Ti2NbC2N (space group I4mm); vdW-DF3-opt2; average DOS within approximately ±0.2 eV of the Fermi level 0.360 states/eV per atom
(110) tetragonal Ga$_2$Co$_3$Fe surface (space group P4/mmm), 6.0-Å-thick slab; HSE06; average DOS within approximately ±0.2 eV of the Fermi level 0.210 states/eV per atom; spin polarization P close to the Fermi level 1.99 %; highest spin magnetic moment among all atomic sites 3.341 Bohr magnetons
Ca5MnP4 (space group Cm); PBEsol (remark: not the ground state); average volume per atom 23.4 Å^3/atom
Na3MoCl6 (space group P-31c); r²SCAN+rVV10; calculated widest DOS gap near the Fermi level E$_F$ 2.562 eV; calculated ε(lowest unoccupied) − ε(highest occupied) 2.562 eV
tetragonal In$_2$GeS (space group I-42d); PBEsol; E$_{form}$ -0.21 eV atom⁻¹
tetragonal Zn$_5$Pd$_4$Zr (space group P4/mmm), neutral palladium monovacancy (VPd) (next to 5 Pd, 8 Zn and 1 Zr), simulation box of 40 atoms; LDA; average DOS within approximately ±0.4 eV of the Fermi level 0.448 states/eV per atom
hexagonal Tl$_3$BO$_3$ (thallium(I) orthoborate) (space group P6$_3$/m), substitutional silicon impurity at the boron site (SiB), substituted fraction x = 1/4; r2SCAN; substitution energy E$_{sub}$ 1.28 eV
SrIrNiZn (space group R3m), neutral Sr vacancy, 32-atom cell; PBEsol; average DOS within approximately ±0.4 eV of the Fermi level 0.733 states/eV per atom
monoclinic Bi$_3$SbO$_6$ (space group Pc); SevenNet-0 (machine-learned potential); K$_0$ 36 GPa
orthorhombic SnPt$_2$Sr$_5$ (space group Fmmm), substitutional silver impurity at the platinum site (AgPt), substituted fraction x = 1/8; r2SCAN; average DOS within approximately ±0.4 eV of the Fermi level 0.577 states/eV per atom
Ta2NbRh2Co7 (space group P4mm), neutral Nb vacancy, 48-atom cell; r²SCAN+rVV10; average DOS within approximately ±0.4 eV of the Fermi level 0.974 states/eV per atom
(11-20) rhombohedral Zn$_4$CdS$_2$Se$_3$ surface (space group R3m), 7.9-Å-thick slab; r²SCAN+SOC (remark: doubtful: it includes the strain energy of another functional's geometry); γ$_{surf}$ 0.42 J/m²
(010) monoclinic ZnSnGe$_2$O$_6$ surface (space group C2/c), 10.2-Å-thick slab; vdW-DF-C09; VBM depth below vacuum 6.05 eV
Mg2RhSi (space group P63/mmc); HISS; calculated band gap 0.00 eV
PdCu5Ag3 (space group Imm2); N12; average DOS within approximately ±0.4 eV of the Fermi level 0.270 states/eV per atom; E$_{mix}$ (ref. PdCu$_8$ and PdAg$_8$, both I4/mmm) 66.05 meV atom⁻¹
(111) cubic ReRb$_2$I$_6$ surface (space group Fm-3m), 6.5-Å-thick slab; HSE06 (remark: not the ground state); average nearest-neighbor distance 2.966 Å; slab thickness between the outermost nuclei 3.190 Å; minimum nearest-neighbour distance 2.734 Å
Sc3Rh2Ag (space group P4/mmm), (110) surface, 4.5 Å film; r2SCAN; γ$_{surf}$ 1.39 J/m²
hexagonal Ni$_3$Pd$_3$GeSi$_2$ (space group P-62m); OFR2; E$_{form}$ -0.52 eV atom⁻¹
orthorhombic CuAgBaS$_2$ (space group Cmme); HSE06; calculated band gap 2.10 eV
orthorhombic Fe$_4$Bi$_2$O$_9$ (space group Pbam), substitutional sulfur impurity at the oxygen site (SO) (site 3 of 4), substituted fraction x = 1/18; r²SCAN+rVV10 (remark: not the ground state; doubtful: it includes the strain energy of another functional's geometry); substitution energy E$_{sub}$ 2.41 eV
(100) tetragonal Sn$_2$Ti$_2$Sc$_2$O surface (space group I4/mmm), 4.1-Å-thick slab; PBEsol; work function φ 3.46 eV
(001) monoclinic Mo$_4$W$_2$Ta$_2$Ti surface (space group C2/m), 13.4-Å-thick slab; PBEsol; average DOS within approximately ±0.2 eV of the Fermi level 0.665 states/eV per atom
orthorhombic Ga$_2$V$_5$Si (space group Fmmm), neutral silicon monovacancy (v$_{\mathrm{Si}}$), vs. pure elements, 32 atoms/cell; PBEsol; energy of formation 4.76 eV
triclinic Ga$_7$NP$_2$As$_4$ (space group P1), neutral gallium monovacancy (VGa) (site 3 of 7), vs. pure elements, 28 atoms/cell; r²SCAN+D3(BJ)-ATM; energy of formation 3.81 eV